PET-OMat-S (machine-learned potential) run on Zn2Ag5Ca2 (P4/mmm, #123), Au-on-Zn substitution (Au_Zn), 1 in 8 (remark: doubtful: it relaxed to a cell whose proportions differ from the given one's by over 8%) finished: energy of substitution = -0.5 eV
HSE run on (010) Zn5Co6Hf surface (Cmmm, #65), 12.2 Å film finished: computed VBM–CBM gap = 0.0 eV
GGA-PBEsol run on RuCo4Al5 (Cmmm) finished: DOS within ~0.4 eV of EF = 0.408 states/eV per atom
HSE run on ordered Mg0.25Cd0.75Te (Pmm2, #25) finished: computed largest spacing between adjacent energy levels near the Fermi level = 1.942 eV, computed HOMO-LUMO gap = 1.942 eV
LDA run on Ni4La2GeP3 (Cmm2, #35), Se-on-P substitution (Se_P) (site 3 of 3), 1 in 9 (remark: doubtful: it includes the strain energy of another functional's geometry) finished: energy of substitution = 0.6 eV
N12 run on Mo4W2Nb3 (P-3m1, #164), Ag-on-Mo substitution (Ag_Mo) (next to 4 Nb and 4 W), 1 in 16 (remark: doubtful: it includes the strain energy of another functional's geometry) finished: energy of substitution = 2.3 eV
HISS run on (100) ordered In0.4Al0.6Sb surface (I-4m2, #119), 8.9 Å film finished: computed VBM–CBM gap = 1.4 eV
HSE run on ordered Sc3Te0.5Se0.5 (Amm2, #38) finished: cell volume per atom = 22 A^3/atom
HSE run on NiBa4SbO8 (Cmmm, #65), neutral Ba self-interstitial (Ba_i), 28-atom cell, from the pure elements (remark: doubtful: it includes the strain energy of another functional's geometry) finished: energy of formation = 0.2 eV
r2SCAN+rVV10 run on GaCuZr (Pnma, #62) finished: ΔEf = -0.5 eV atom⁻¹
HSE run on (110) NiTi2 surface (Cmcm, #63), 8.5 Å film finished: DOS within ~0.2 eV of EF = 0.678 states/eV per atom
GGA-PBEsol run on tin(II) sulfide (SnS) (I4/m, #87), (100) surface, 11.1 Å film finished: surface energy per unit area = 0.1 J/m^2
GGA-PBEsol run on Lu4S5O3 (Cm, #8) finished: cell volume per atom = 18 A^3/atom
MACE-MPA-0 (machine-learned potential) run on IrMgO4 (P2_1/c, #14) finished: G_VRH = 62.33 GPa, polycrystalline Young's modulus (Hill) = 162.8 GPa, polycrystalline Poisson's ratio ν (Hill average) = 0.306, longitudinal sound velocity vl (polycrystalline) = 5.667 km/s, transverse elastic wave velocity in the polycrystal = 2.995 km/s, elastic Debye temperature θD = 445.9 K
r2SCAN+D3(BJ) run on Zr3GeS2Se6 (P1, #1) (remark: doubtful: it includes the strain energy of another functional's geometry) finished: ΔEf = -1.2 eV atom⁻¹
r²SCAN run on InZn2Hf3, (101)-oriented film, about 12 Å thick ({301} on the underlying tetragonal axes), with Al for the outermost Zn finished: work function Φ = 4.1 eV
GGA-PBEsol run on (010) ordered Cd0.6Zn0.4Te surface (Cm, #8), 6.7 Å film finished: conduction band minimum below the vacuum level = 3.7 eV
PET-OMat-S (machine-learned potential) run on Ga2Zn2Mn3 (C2/m, #12) (remark: without LO-TO splitting) finished: highest optical phonon frequency at Γ = 229 cm⁻¹
r²SCAN run on 6H-BaFeO3 (P63/mmc) finished: DOS within ~0.4 eV of EF = 0.227 states/eV per atom, spin polarization near the Fermi level = -90.33 %, largest atomic spin magnetic moment = 3.737 μB
PET-OMAD-S (machine-learned potential) run on CaSi3 (I4/mmm, #139), Sc-on-Ca substitution (Sc_Ca) (17-fold site), 1 in 16 finished: energy of substitution = -0.1 eV
r²SCAN run on GaMn2Mo (Fm-3m, #225) (remark: doubtful) finished: magnetization M = 1.4 μ_B/atom
HISS run on AgLa3Mg2 (C2/m, #12) finished: DOS within ~0.4 eV of EF = 0.818 states/eV per atom
HSE run on (100) AlGa2Mn3 surface (Cmmm, #65), 5.7 Å film finished: magnetization M = 1.9 μ_B/atom
LDA run on (010) PtCoW surface (Imm2, #44), 9.2 Å film finished: work function Φ = 5.1 eV